We ran r2SCAN+rVV10 on CePdI6 (cerium palladium iodide) (P-31m, no. 162) and found that its mean Bader charge (Ce) is 1.82 e, its mean Bader charge (Pd) is 0.29 e and its mean Bader charge (I) is -0.35 e. When K2BiNpS4 (potassium bismuth neptunium sulfide) (P2/m, no. 10) is calculated with r2SCAN+rVV10, the mean Bader basin volume (K) is 20.9 Å³, the mean Bader basin volume (Bi) is 22.4 Å³, the mean Bader basin volume (Np) is 21.4 Å³ and the mean Bader basin volume (S) is 32.6 Å³. We ran r²SCAN on intermetallic La4Ru2Zn (R-3m, no. 166) and found that its permittivity at 633 nm (ε1) is 4.7 and its permittivity at 633 nm (ε2) is 19. When LiGaMo2O8 (lithium gallium molybdenum oxide) (P-1, no. 2) is calculated with r²SCAN, the electron density of states mass is 9.4 m_e, the effective density of conduction states at 300 K is 7.2e+20 per cm³, the distance to the next conduction band is 0.06 eV, the hole mass is 19 m_e, the hole density of states mass is 16 m_e and the effective density of valence states at 300 K is 1.6e+21 per cm³. We ran r2SCAN+rVV10 on UOIBr (Pc, no. 7) and found that its energy above hull is 0.0 meV/atom, its cohesive energy is 5.17 eV/atom, its density is 7.41 g/cm³ and its formation energy with spin-orbit coupling is -2.222 eV/atom. When SrYTe2 (strontium yttrium telluride) (R-3m, no. 166) is calculated with r2SCAN+rVV10, the mean Bader charge (Sr) is 1.40 e, the mean Bader charge (Y) is 1.71 e and the mean Bader charge (Te) is -1.55 e. We ran r2SCAN+U on NpV2PoO8 (Cm) and found that its site moments (Np) is 3.22 μB. When intermetallic ZnGa12Al6 (R-3, no. 148) is calculated with r²SCAN, the unscreened plasma energy of free electrons is 6.95 eV, the least unscreened plasma energy over polarisations is 6.26 eV, the lowest plasmon is 14.11 eV, the plasmonic quality −ε1/ε2 at 633 nm is 2.2, the sunlight absorbed by an opaque piece is 11 % and the daylight through a 10 nm film is 9 %. When BaMgZn (P-62m) is calculated with r²SCAN, the field gradient Vzz (Mg) is -0.34 ×10²¹ V/m², the field gradient's asymmetry (Mg) is 0.38, the quadrupole coupling size (Mg) is 1.64 MHz and the highest NQR line (Mg) is 0.478 MHz. When AgS2O6F2 (silver(II) fluorosulfate) (P-1, no. 2) is calculated with r2SCAN+rVV10 shifted to the HSE06 gap, the refractive index at 589 nm (at 35° from c) is 1.59, the refractive index at 589 nm (at 52° from b) is 2.05 and the refractive index at 589 nm (at 8° from a) is 2.83. We ran r²SCAN on intermetallic V2WMo (P4/mmm, no. 123) and found that its unscreened plasma energy of free electrons is 7.67 eV, its lowest plasmon is 11.57 eV, its plasmonic quality −ε1/ε2 at 633 nm is 0.00, its sunlight absorbed by an opaque piece is 34 %, its daylight through a 10 nm film is 16 % and its width of hyperbolic range is 0.00 eV. We ran r²SCAN on Mn5GeSi2 (Amm2, no. 38) and found that its resistivity times mean free path along worst axis is 29.3 ×10⁻¹⁶ Ω m² and its spin polarisation of current is 67 %. We ran r2SCAN+U on Rb2NaFeO4 (rubidium sodium iron oxide) (C2, no. 5) and found that its electron density of states mass is 9.8 m_e, its effective density of conduction states at 300 K is 7.7e+20 per cm³, its distance to the next conduction band of its spin is 0.35 eV, its hole mass is 5.2 m_e, its hole density of states mass is 7.7 m_e and its effective density of valence states at 300 K is 5.3e+20 per cm³. We ran r2SCAN+U on BaFeF6 (barium iron fluoride) (I4/mmm, no. 139) and found that its hole mass (in the ab plane) is 1.0 m_e. We ran r²SCAN on Hf2RhCu3 (P4mm) and found that its unscreened plasma energy of free electrons is 3.10 eV, its least unscreened plasma energy over polarisations is 1.34 eV, its lowest plasmon is 12.43 eV, its sunlight absorbed by an opaque piece is 51 %, its daylight through a 10 nm film is 26 % and its width of hyperbolic range is 0.00 eV. We ran r²SCAN on intermetallic Co2ZnAl (P4/mmm, no. 123) and found that its mean Bader charge (Co) is -0.97 e, its mean Bader charge (Zn) is 0.10 e and its mean Bader charge (Al) is 1.85 e. We ran HSE06 on Rb3CuCd2F9 (C2/m) and found that its sizes of the largest moments within atomic spheres (Cu) is 0.83 μB. We ran HSE06 on Ba2Ce3Se8 (barium cerium selenide) (C2/m, no. 12) and found that its calculated least direct gap is 1.87 eV and its calculated band gap with spin-orbit coupling is 1.73 eV. We ran r2SCAN+rVV10 on C11H11ClN2O4 (P21, no. 4) and found that its electrons per atom (filled shells, N 2p) is 4.1, its band centre from the valence band top (filled shells, N 2p) is -5.47 eV, its electrons per atom (filled shells, Cl 3p) is 5.1 and its band centre from the valence band top (filled shells, Cl 3p) is -3.07 eV. We ran r2SCAN+U on Ba5Co5O13F (Cc, no. 9) and found that its mean Bader basin volume (Ba) is 22.8 Å³, its mean Bader basin volume (Co) is 8.0 Å³, its mean Bader basin volume (O) is 13.2 Å³ and its mean Bader basin volume (F) is 18.0 Å³. When PbMnO3 (P2/c) is calculated with HSE06, the calculated band gap is 0.00 eV. We ran r²SCAN on Sr2Zn3O5 (strontium zinc oxide) (Immm, no. 71) and found that its field gradient Vzz (Sr) is -2.49 ×10²¹ V/m², its field gradient's asymmetry (Sr) is 0.28, its quadrupole coupling size (Sr) is 18.3 MHz and its highest NQR line (Sr) is 3.04 MHz. We ran r2SCAN+rVV10 on La3AsTe2 (Immm, no. 71) and found that its wavelength (dip in reflectance) is 750 nm and its reflectance (dip in reflectance) is 10 %. We ran r2SCAN+U+rVV10 on CoBr2·6H2O (C2/m) and found that its mean spins with what they induce (Co) is 3 μB.